DFT results

CoSi₂(111) (Si-terminated)/WC-type TaN(0001) (Ta-terminated) CSL interface with Mg in place of Co, 1 solute per 0.86 nm², 7:12 surface unit cell match, twist angle 10.9°, TaN strain -2.2% and -2.2% / PBEsol (remark: not checked against measurements; an idealized interface, with no sites tried inside the TaN) / segregation energy from its most stable form, off the lattice sites beside an empty Co site, in bulk CoSi2 (negative if bound) (most stable site): -1.53 eV